Simulation summary

Calculations on the reaction Cu(hfac)(vtms)* → Cu(hfac)* + vtms* on Al-terminated θ-CuAl2(001) precovered with 13.7 H per nm² (1.83 nm² cell, hfac: hexafluoroacetylacetonate, vtms: vinyltrimethylsilane, SiC5H12) with optB88-vdW//rev-vdW-DF2 (remark: the same calculation in rev-vdW-DF2 missed its lab check on clean surfaces' barriers; the barrier may be far too high, as the path may not begin at the reactant's lowest pose; the saddle has no imaginary mode on a rigid slab; the surface itself rearranges; the layer rearranges into a higher form than its reference, and a lower one may exist; may include a further rebuilding of the surface; it binds differently on the clean surface; the clean surface's value is doubtful; further bonds break past the saddle) yield a ΔΔE_TS (covered − clean, each vs. gas phase) of 0.91 eV.
Calculations on Co on C's site in C (Fd-3m) (charge 0, spin 1/2, about C2v symmetry, nucleus: C with 4 C at 1.52 to 1.56 Å, 2.48 Å from the atom with the most spin, mean of 4 alike) with HSE06 yield an A$_{iso}$(¹³C) of -7.87 MHz, a dipolar part of the ¹³C hyperfine interaction, (A∥ − A$_{iso}$)/2 of 0.58 MHz, a Voronoi spin population of the atom of -0.003 electrons, an atomic s spin population ρ$_{s}$ (PAW sphere) of -0.001 electrons and a net p-electron spin within the atom's projector augmented-wave sphere of -0.005 electrons.
With ωB97M-V//ωB97X-D3(BJ), we obtain for the gas-phase protolysis WH2Cp2 + PH3 → WH2(PH2)Cp + CpH (remark: this method missed its lab check on transition metals' reaction enthalpies) a ΔH$_{rxn}$ at 298 K of 236.9 kJ/mol, a ΔG of reaction at 100 °C and 1 bar of 218.2 kJ/mol, a ΔG of reaction at 200 °C and 1 bar of 213.0 kJ/mol, a ΔG of reaction at 300 °C and 1 bar of 207.9 kJ/mol and a ΔG of reaction at 400 °C and 1 bar of 202.6 kJ/mol.
With r2SCAN+rVV10, we obtain for a C atom (bonded to H, N and 2 C; one of 2 alike) of intact adsorbed SiH3(NiPr2) on bare GaN(10-10) (coverage 1.01 per nm²) (remark: at best metastable, as a reacted form is lower) a r(C-H) of 1.09 Å, a r(C-N) of 1.52 Å, a smallest bond length d(C–C) of 1.52 Å, a largest bonded C–C distance of 1.53 Å and a Δz above the uppermost heavy atom of the adsorbate-free surface of 3.0 Å.